Compound & Space group & Method & V/N [Å^3/atom] \\
\hline
Sr$_{7}$Ta$_{4}$V$_{2}$O$_{21}$ & P1 & r2SCAN & 12.8 \\
NbCr4C3 & R-3m & r2SCAN & 11.1 \\
Hf$_{2}$N$_{2}$S & P$\bar{3}$m1 & HSE06 & 14.2 \\
V$_{2}$AlAs$_{3}$ & P6$_{3}$mc & r2SCAN+rVV10 & 18.6 \\
Lu$_{2}$Fe$_{3}$Ru & P6$_{3}$/mmc & r2SCAN & 16.2 \\
VPdAs & P$\bar{6}$2m & r2SCAN & 15.6 \\
CuGaO & C2/m & r2SCAN & 11.5 \\
GeV$_{2}$S$_{5}$ & P$\bar{1}$ & r2SCAN+rVV10 & 18.4 \\